Computed values

formula	system	functional	remark	ΔE_ads for the molecularly adsorbed state (negative = stable) [eV]
clean (100) surface of TiN	tetrakis(dimethylamido)zirconium adsorbed on a full inhibitor layer of butanethiol (bound by BuSH → C4H9S* + ½ H2; 5.6 per nm²), 1.78 nm² surface unit cell	optB88-vdW//r2SCAN+rVV10	not checked against measurements; the reference layer relaxed to a lower form	-0.75
amorphous Al2O3 surface bearing 7.2 OH groups per nm²	HfCl4 adsorbed on a full inhibitor layer of bis(dimethylamino)dimethylsilane (bound by SiMe2(NMe2)2 + H* → SiC4H12N* + C2H7N; 1.8 per nm²), less one molecule per cell,, 1.11 nm² surface unit cell	rev-vdW-DF2//r2SCAN+rVV10	not checked against measurements; includes a rearrangement of the surface; one patch of a glass that a learned potential made; the slab has a lower form	-2.25
bare W(110) surface	aniline adsorbed, 1.13 nm² surface unit cell	RPBE//r2SCAN+rVV10	not checked against measurements	-1.34
amorphous HfO2 with 6.7 OH per nm²	(ethylcyclopentadienyl)(pyrrolyl)ruthenium adsorbed, 1.19 nm² cell	rev-vdW-DF2//r2SCAN+rVV10	not checked against measurements; one patch of a glass that a learned potential made	-1.61
bare TiC(100)	MoCl5 adsorbed, 1.21 nm² cell	optB88-vdW//r2SCAN+rVV10	not checked against measurements	-4.14
amorphous SiO2 with 4.1 OH per nm²	dichlorobis(cyclopentadienyl)hafnium adsorbed on a full inhibitor layer of acetic acid (bound by AcOH + OH* → C2H3O2* + H2O; 3.4 per nm²), less one molecule per cell,, 1.45 nm² cell	optB88-vdW//r2SCAN+rVV10	not checked against measurements; one patch of a glass that a learned potential made; the slab has a lower form	-1.21
bare Mo(110) surface	Mo(CO)6 adsorbed on a full inhibitor layer of HCOOH (bound by HCOOH → CHO2* + ½ H2; 7.2 per nm²), less one molecule per cell,, 1.54 nm² surface unit cell	optB88-vdW//r2SCAN+rVV10	not checked against measurements	-0.91
amorphous Si3N4 with 4.3 NH2 and 4.3 NH per nm²	RuO4 adsorbed on a full inhibitor layer of CF3COOH (bound by CF3COOH + NH2* → C2O2F3* + NH3; 3.4 per nm²), 1.16 nm² cell	rev-vdW-DF2//r2SCAN+rVV10	not checked against measurements; one patch of a glass that a learned potential made; the slab has a lower form	-0.40
bare Ru(0001) surface	tetrakis(dimethylamido)titanium adsorbed, 1.01 nm² surface unit cell	rev-vdW-DF2//r2SCAN+rVV10	this method missed its lab check on desorption; crowded by its periodic images	-3.02
amorphous TiO2 surface bearing 4.1 OH groups per nm²	H2O adsorbed on a full inhibitor layer of acetylacetone (enol) (bound by Hacac + OH* → C5H7O2* + H2O; 2.0 per nm²), 1.46 nm² surface unit cell	ωB97M-V//r2SCAN+rVV10	r2SCAN+rVV10 missed its lab check on layers' densities and losses; one patch of a glass that a learned potential made	-0.62
unpassivated, adsorbate-free p(2x2) Si(100) with asymmetric surface dimers	SnCl4 adsorbed, 1.18 nm² surface unit cell	rev-vdW-DF2//r2SCAN+rVV10	this method missed its lab check on desorption; a lower, reacted state exists	-0.58
bare Cu(111) surface	pentakis(dimethylamido)tantalum adsorbed on a full inhibitor layer of acetic acid (bound by AcOH → C2H3O2* + ½ H2; 6.7 per nm²), less one molecule per cell,, 1.48 nm² surface unit cell	r2SCAN+rVV10	not checked against measurements	-0.86
amorphous MoO3 with 4.1 OH per nm² (a model of molybdenum's native oxide)	MoO2Cl2 adsorbed, 1.46 nm² cell	rev-vdW-DF2//r2SCAN+rVV10	not checked against measurements; one patch of a glass that a learned potential made	-0.75
amorphous WO3 slab with a surface OH density of 4.1 per nm², modeling the native oxide on tungsten	tetrakis(dimethylamido)hafnium adsorbed on a full inhibitor layer of acetic acid (bound by AcOH + OH* → C2H3O2* + H2O; 3.4 per nm²), 1.46 nm² surface unit cell	HSE06-D3(BJ)//r2SCAN+rVV10	not checked against measurements; its electronic state is in doubt; may be too low, as electrons probably enter the slab's coarsely sampled conduction band; one patch of a glass that a learned potential made	-1.32
bare C54 TiSi2(001) surface	acetic acid adsorbed, 1.57 nm² surface unit cell	RPBE//r2SCAN+rVV10	not checked against measurements; includes a rearrangement of the surface; the slab has a lower form	-0.93
dimerized Ge(100)-(2×1) surface saturated with one H atom per dimer atom	Ge2H6 adsorbed, 1.28 nm² surface unit cell	r2SCAN+rVV10	not checked against measurements	-0.38